With PBEsol, we obtain for the V-Zn-Al compound VZn₂Al [P4/mmm, No. 123] a lowest optical phonon at the zone centre (negative if imaginary) of 166.8 cm⁻¹.

With r2SCAN, we obtain for magnesium zinc telluride (MgZnTe₂) [P4̄m2, No. 115] (-0.75% biaxial strain parallel to (001)) a calculated smallest direct gap of 2.245 eV.

Calculations on barium lead oxide (BaPb₃O₄) [I4mm, No. 107] with HSE06 yield a calculated smallest direct gap of 3.191 eV.

Calculations on CsSrCO3F [P-6m2] with r2SCAN yield a mean electron mass of 0.53 m_e.